Calculated properties

r²SCAN+rVV10 gives CaK2Se4Zr [P2/m] a main component V_zz of the EFG tensor at Ca of 0.91 ×10²¹ V/m², a η_Q(Ca) of 0.57, a Ca quadrupolar coupling magnitude of 0.900 MHz, a frequency of the uppermost Ca NQR line of 0.186 MHz, a main component V_zz of the EFG tensor at Zr of -6.49 ×10²¹ V/m² and a η_Q(Zr) of 0.20. DFT-r2SCAN gives Li2O6PaRu [R-3] a main component V_zz of the EFG tensor at Li of 0.166 ×10²¹ V/m², a η_Q(Li) of 0.01, a Li quadrupolar coupling magnitude of 0.161 MHz, a frequency of the uppermost Li NQR line of 0.080 MHz, a main component V_zz of the EFG tensor at Ru of -0.34 ×10²¹ V/m² and a η_Q(Ru) of 0.69. DFT-r2SCAN gives As2BaNi [Fmm2] a nearest-neighbour Ni–As distance of 2.35 Å, a closest As–As contact distance of 2.47 Å and a nearest-neighbour Ba–As distance of 3.33 Å. DFT-r2SCAN predicts that ordered BaIn0.5Ga0.5 [P4/mmm] has a volume of 37.0 Å^3/atom. DFT-r2SCAN predicts that AuSnU [P63/mmc] has a product of resistivity and electron mean free path along the least favourable axis of 55.2 ×10⁻¹⁶ Ω m². r²SCAN+rVV10 gives LaMgBi2 [P4/nmm] an unscreened plasma frequency of 3.77 eV, a square root of the mean-square Fermi velocity of 6.78 ×10⁵ m/s, a resistivity–mean free path product (ρλ) of 26.1 ×10⁻¹⁶ Ω m², a minimum plasma frequency of 2.27 eV, a maximum Drude plasma frequency of 4.33 eV and a ρ × λ (best axis) of 21.5 ×10⁻¹⁶ Ω m². r²SCAN+rVV10 shifted to the HSE06 gap gives Br5RbTl4 [Immm] a n(0) of 2.08, an optical permittivity ε_opt of 4.31, a refractive index n (λ = 589 nm) of 2.18, a Δn (long-wavelength limit) of 0.016, a birefringence Δn at 589 nm of 0.025 and an Abbe's number of 14. DFT-r2SCAN predicts that Ni2ZnAl [P4/mmm] has a volume of 11.7 Å^3/atom.